Calculated properties

rhombohedral CaGa4IrRh2 [#166]
functional: r²SCAN
highest NQR line (Ir): 23.1 MHz